{"compound": "Cu3Ag3In2", "space_group": "R-3m", "system": "2/2 superlattice", "method": "GGA-PBEsol", "density of states within about 0.4 eV of the Fermi level [states/eV per atom]": 0.299}